Calculations on a slab cut parallel to the (11-20) plane of Ir2CoAl (around 8 angstroms thick, outermost aluminum swapped out for copper) with HSE06 yield a D(E) averaged from about 0.2 eV below to about 0.2 eV above EF of 0.397 states/eV per atom, a spin polarization near the Fermi level of 15.52 % and a maximum local spin moment of 2.227 μ_B.